Calculations on the reaction [CHO2]* + Ru(EtCp)2 → EtCp* + [CHO2]Ru(EtCp) (Ru(EtCp)2 = bis(ethylcyclopentadienyl)ruthenium) at a full inhibitor layer of HCOOH (bound by HCOOH + NH2* → CHO2* + NH3; 4.3 per nm²), less one molecule per cell, on amorphous Si3N4 with 4.3 NH2 and 4.3 NH per nm² (1.16 nm² cell) with rev-vdW-DF2//r2SCAN+rVV10 (remark: not checked against measurements; a higher saddle may lie on the way; crowded by its periodic images; from a constrained structure, not a true saddle; its edge-sharing tetrahedra may be unusually reactive; one patch of a glass that a learned potential made; the slab has a lower form) yield an activation barrier from the adsorbed state of 4.16 eV.
With r2SCAN+rVV10 with spin–orbit coupling, we obtain for interstitial C inside the layer in free-standing monolayer 2H-MoS2 (remark: the same atoms are lower as another defect; such values missed their lab check) a (2+/1+) CTL above the VBM of 0.20 eV, a (2+/1+) CTL below the CBM of 1.53 eV, a charge-state transition energy E(+2/+1) on the absolute vacuum scale of -5.92 eV, a (1+/0) CTL above the VBM of 0.05 eV, a (1+/0) CTL below the CBM of 1.68 eV and a charge-state transition energy E(+1/0) on the absolute vacuum scale of -6.07 eV.
Calculations on the reaction Al-O + HCl → Al-Cl + H-O of one molecule with one Al-O bond in amorphous phase of Al2O3 (representative scissile bond of 1.77 Å, attacked Al center 5-fold coordinated by O, departing O 3-fold by Al, angled 130° and 134° from that bond) with PBE0-D3(BJ) on r2SCAN+rVV10 geometries (remark: a learned potential made the glass) yield a calculated supercell bandgap at the Γ point prior to insertion of the molecule of 6.45 eV.
Calculations on a silicon vacancy paired with hydrogen at an interstitial site (V_Si–H_i) in 4H-SiC (4H polytype, charge -2, spin 1/2, on the quasi-cubic site of Si, about C1 symmetry, nucleus: Si with 4 C at 1.83 to 1.90 Å, 1.83 Å from the atom with the most spin, the lower in isotropic coupling's size of 2 such) with DD-PBE0 on HSE06 geometries (remark: the isotropic part lacks core polarization) yield an isotropic hyperfine interaction with the ²⁹Si nucleus of 28.4 MHz and an anisotropic ²⁹Si hyperfine constant b (A∥ = a + 2b) of 0.76 MHz.
Calculations on substitutional mercury on the hafnium site (Hg_Hf) in monoclinic HfO2 (P2_1/c) (overall spin moment 1 μB when the defect charge is -3, 0 μB when it is -4, metastable arrangement when it is -4) with hybrid DFT (HSE06) (remark: one charge is never the lowest (negative U); such values missed their lab check) yield a lattice relaxation energy in charge state -3, starting from the relaxed structure of charge state -4 of 1.95 eV and a lattice relaxation energy in charge state -4, starting from the relaxed structure of charge state -3 of 1.48 eV.
Calculations on substitutional nickel (Ni_Ag) in Ag (Fm-3m) with DFT (PBEsol) (remark: this method missed its lab check) yield a defect relaxation volume of -6.4 Å³, a slope of the defect formation energy versus biaxial strain in the (111) plane (tensile positive) of 53 meV/% and a formation energy change per unit tensile strain under [100] uniaxial stress of 7 meV/%.
With transition-state theory on PBE0-D3(BJ), we obtain for the gas-phase reaction Ga(Me-amd) + H2O → Ga(OH) + HMe-amd (Me-amd: N,N'-dimethylacetamidinato) (remark: not checked against measurements; the saddle lies below the separated products; the reactants first form a complex; the barrier from the reactants' complex may be much higher) a log10 of the effective first-order rate constant in s⁻¹ for 100 Pa of coreactant at 200 °C of 4.2, a log10 of the effective first-order rate constant in s⁻¹ for 100 Pa of coreactant at 300 °C of 3.8 and a log10 of the effective first-order rate constant in s⁻¹ for 100 Pa of coreactant at 400 °C of 3.5.
Calculations on interstitial H near the Al2O3/GaN(0001) interface (1.3 Å from interface 1 on the GaN side, Ga-polar GaN(0001)/Al2O3, bound to 1 N in the +1 charge state and 1 Ga in the -1 state) with DFT (r2SCAN) (remark: one site in one model; a metastable level in HSE06; the H stays a proton, with its electrons on the stack's own atoms; its depth differs with its charge; the same calculation in HSE06 missed its lab check) yield an ε(0/-1) − E_VBM, GaN of 1.50 eV.